crystal; case; functional; remark; result
AlN; lithium-on-aluminum substitution, charge 0, spin 1, about Cs symmetry, nucleus: N with 3 Al at 1.83 to 1.86 Å and 1 Li at 1.90 Å, 3.32 Å from the atom with the most spin, mean of 2 alike; HSE06; -; "isotropic ¹⁴N hyperfine coupling a 2.73 MHz; axial ¹⁴N hyperfine coupling b (A∥ = a + 2b) 1.93 MHz; quadrupole coupling eQVzz/h of ¹⁴N -0.56 MHz; field-gradient asymmetry η 0.58; net spin on the atom (in its Voronoi cell) 0.084 electrons; net s spin on the atom (in its PAW sphere) 0.003 electrons"
Ge–Ge bond-breaking reaction of NH4⁺/HF2⁻ with GeH(GeH3)(OH)-GeH3, a cluster model for germanium, in water; 3 further explicit waters, etchant at 1 mol/L, its parts already together, direct path with no adduct; ωB97M-V/C-PCM//B3LYP-D4; this method missed its lab check; "Gibbs energy of the reactant complex relative to the separated reactants (25 °C) 32.2 kJ/mol; Gibbs energy of the transition state relative to the separated reactants (Ge-F forms, Ge-Ge breaks and H transfer, 25 °C) 138.8 kJ/mol; Gibbs energy of the product complex relative to the separated reactants (25 °C) 8.6 kJ/mol"
bare (10-10) face of beta-Si3N4; S atom (bonded to 2 H, and to Si of the surface) of intact adsorbed H2S, coverage 0.76 per nm²; r2SCAN ΔSCF on r2SCAN+rVV10 geometries; "its lab check passed, but had no case like this; less sure, as electrons probably drifted into a level that the hole pulls down"; core-level S 2p3/2 binding energy (from the vacuum level of the adsorbate-free surface, calibrated to one measured line) 172.05 eV
dissociation of adsorbed SiH3CH3 into adsorbed SiH2CH3 and adsorbed H on the Si-terminated (011) surface of PtSi (b < a < c setting) precovered with 15.8 Si per nm²; 1.58 nm² cell; rev-vdW-DF2; "the surface itself rearranges; the search may have missed a lower arrangement of the layer"; "Si-H distance in the transition state (breaking bond) 1.88 Å; magnitude of the transition state's imaginary frequency (rigid slab) 208 cm-1; net Bader charge on the adsorbate in the transition state -0.21 e; zero-point correction to the forward barrier -0.06 eV"